Computed values

Mg$_6$ZnO$_7$ in C2/m, monoclinic, (100) biaxial strain, ε = +0.5% | PBEsol | lattice constant a 9.871 Å | unit-cell edge length b 3.000 Å | unit-cell parameter c 8.992 Å | mass per unit volume 4.052 g cm⁻³ | mean NN distance 2.108 Å | shortest center-to-vertex distance in the Zn coordination polyhedron 2.140 Å
PbHgSeTe in P3m1, trigonal | r2SCAN | cell volume per atom 38.0 Å³ per atom
Sn$_3$CO$_8$ in C2, monoclinic | HSE06@PBE | theoretical E$_g$^dir 3.549 eV
MoMnZnAl9 in P-6m2 | MACE-MPA-0 (machine-learned potential) | C$_{11}$ 116.7 GPa | C$_{12}$ 79.59 GPa | C$_{13}$ 50.82 GPa | C$_{33}$ 78.31 GPa | C$_{44}$ 0.24 GPa
GeSiN$_2$O in Cm, monoclinic, (100) biaxial strain, ε = -2.4% | PBE | lattice strain perpendicular to the (100) planes 1.160 %
Bi$_5$SbTe$_9$, two-dimensional crystal, in-plane ε$_{xx}$ = ε$_{yy}$ = +0.5% | LDA | VBM depth below vacuum 5.49 eV
FeSe$_2$ (iron diselenide) in Pnnm, orthorhombic, in the FeTe$_2$ lattice | PBEsol | net magnetic moment μ 0.54 Bohr magnetons per atom
HgZnTe$_2$ in R3m, rhombohedral | PET-OMat-S+D3(BJ) (machine-learned potential) | G$_{VRH}$ 16.05 GPa | Young's modulus (Voigt–Reuss–Hill average) 42.77 GPa | C$_{11}$ 66.74 GPa | C$_{12}$ 30.91 GPa | C$_{13}$ 27.75 GPa | C$_{33}$ 77.12 GPa
Ca2SiCO6 in R32, +2.4% biaxial strain in the (0001) plane | PBE | lattice strain perpendicular to the (0001) planes -2.570 %
LiPd$_2$FeO$_4$ in C2/m, monoclinic, (010) biaxial strain, ε = +2% | PBE | lattice constant a 12.29 Å | unit-cell edge length b 2.783 Å | unit-cell parameter c 5.157 Å | mass per unit volume 6.443 g cm⁻³ | mean NN distance 1.925 Å | shortest center-to-vertex distance in the O coordination polyhedron 1.867 Å
WRe in Cmmm, -2% biaxial strain in the (100) plane | r2SCAN (remark: doubtful: differences from other cells or methods may come from unequal k-meshes, smearings or other settings; without LO-TO splitting) | highest phonon wavenumber at q = 0 (without LO–TO splitting) 215 cm-1
InBP2 in P-4m2, +3% biaxial strain in the (001) plane | PBE+D4 | E$_{strained}$ − E$_{unstrained}$ 15.27 meV atom⁻¹ | ⟨σ$_∥$⟩ (tension positive) 4.475 GPa